Simulation summary

Compound  Space group  Functional  Net magnetic moment [μB/atom]
Ir3Lu  Pm-3m, no. 221  DFT-PBE  0.00